A surface Ta atom (bonded to H and 5 N; 0.6 Å below the adsorbate-free surface's top heavy atom; one of 3 alike) beside intact adsorbed SiH3(NiPr2) on bare, distorted (100) surface of cubic TaN (θ = 0.65 nm⁻²) was studied in PBEsol ΔSCF on r2SCAN+rVV10 geometries (remark: its lab check passed, but had no case like this; the thin slab distorts; the surface is metastable, as it has a lower form; the slab is probably too thin, so it may be 0.4 eV off; at best metastable, as a reacted form is lower), where its Ta 4f7/2 CLS relative to the substrate component equals -0.31 eV.
Within r2SCAN ΔSCF on r2SCAN+rVV10 geometries, a Ta atom (bonded to 5 N, and to O of the surface) of intact adsorbed Ta(NMe2)5 on clean m-ZrO2(-111) (θ = 0.75 nm⁻²) (remark: not checked against measurements; partly dissociated, with a bond stretched by over 18%; less sure for a transition metal in a compound) is found to have a chemical shift of the Ta 4f7/2 binding energy relative to Ta bonded to 5 N in gaseous Ta(NMe2)5 of 0.84 eV, an initial-state part of the Ta 4f7/2 shift (relative to Ta bonded to 5 N in gaseous Ta(NMe2)5) of 1.83 eV and a final-state (screening) part of the Ta 4f7/2 shift (relative to Ta bonded to 5 N in gaseous Ta(NMe2)5) of -0.99 eV.
A Ta atom (in C8H24N4Ta; bonded to 4 N, and to 3 O of the surface) of the adsorbed product of the step O-H* + Ta(NMe2)5 → O-Ta(NMe2)4* + HNMe2 on surface-hydroxylated m-HfO2(001) (7.6 OH_br/nm²) (θ = 0.95 nm⁻²) was studied in PBEsol ΔSCF on r2SCAN+rVV10 geometries (remark: not checked against measurements; the product may have lower forms; less sure for a transition metal in a compound), where its chemical shift of the Ta 4f7/2 binding energy relative to Ta bonded to 5 N in gaseous Ta(NMe2)5 equals 1.00 eV.
A Ta atom (bonded to 5 F, and to Mo of the surface) of intact adsorbed TaF5 on adsorbate-free Mo(110) (θ = 0.89 nm⁻²) was studied in PBEsol ΔSCF on r2SCAN+rVV10 geometries (remark: not checked against measurements; partly dissociated, with a bond stretched by over 18%; less sure for a transition metal in a compound), where its XPS chemical shift of Ta 4f7/2 vs. Ta bonded to 5 F in TaF5(g) (adsorbate-free surface work function added) equals -6.01 eV.